Simulation summary

La3O4Br (space group P4/mmm); GGA-PBEsol (remark: without LO-TO splitting); highest Γ-point phonon frequency: 517 cm-1
Nb3Co (space group Fm-3m); MACE-MPA-0 (machine-learned potential) (remark: without LO-TO splitting); highest Γ-point phonon frequency: 215 cm-1
CdSrAsI (space group R-3m, No. 166), at the lattice parameters of SrZnAsI; rVV10 (remark: without LO-TO splitting); highest Γ-point phonon frequency: 187 cm-1
BaSr2MgSi2O8 (space group P-3m1), on the lattice of BaCa2MgSi2O8; SevenNet-l3i5 (machine-learned potential) (remark: without LO-TO splitting); highest Γ-point phonon frequency: 1012 cm-1